Computed values

Task: estimate the HISS result for CaCoOS [Cmc2_1] (shear strain of +4.5% between the [010] and [100] directions).
Answer: magnetic moment 0.00 μB/atom

Task: estimate the GGA-PBEsol result for SrCoO2 [P3_121].
Answer: magnetic moment 0.75 μB/atom

Task: estimate the GGA-PBEsol result for B19 TiAu martensite (-3% biaxial strain parallel to (100), zero out-of-plane strain).
Answer: magnetic moment 0.18 μB/atom

Task: estimate the PBEsol+SOC result for CsErS2 [R-3m] (biaxial ε∥ = +2.4%, (0001) plane).
Answer: magnetic moment 0.72 μB/atom

Task: estimate the rVV10 result for VZnSe2 [P-4m2] (on the lattice of VMnSe2).
Answer: magnetic moment 0.00 μB/atom

Q: What does GGA-PBEsol give for FeRh2In [P4/mmm] (at 3 GPa)?
A: The magnetic moment is 1.05 μB/atom.

Q: What does SCAN+rVV10 give for RbRhF6 [R-3m]?
A: The magnetic moment is 0.25 μB/atom.

Task: estimate the HSE result for Ca4Pt2FeNiN2 [I4/mmm] (+1.6% biaxial strain in the (001) plane) (remark: doubtful).
Answer: magnetic moment 0.19 μB/atom